[PBEsol] Ru2Ni3Cu2 (R-3m), (11-20) surface, 6.5 Å film: net moment = 0.27 μB/atom
[r2SCAN] Ni2Pt2Al3Si5 (Fmm2): energy of mixing from NiPtAl4 and NiPtSi4 in the P4/mmm structure = -121.5 meV/atom
[LDA] CdGe2Y2 (P4/mbm), Ga_Ge, 1 in 12 (remark: doubtful: it includes the strain energy of another functional's geometry): substitution energy = 0.29 eV
[HISS] KAs (P212121), (001) surface, 11.5 Å film: calculated smallest direct gap = 1.482 eV